First-principles data

V_O near the a-Al2O3/a-SiO2 interface, site with 1 Al and 1 Si neighbors in amorphous Al2O3, 0.6 Å away from interface 1 | hybrid DFT (HSE06) (remark: one site in one model; shallow levels aren't counted; a lower structure may be missing) | stable charge state at the VBM of amorphous Al2O3: 2 e | thermodynamically stable charge state for EF at the a-Al2O3 CBM: 0.00 e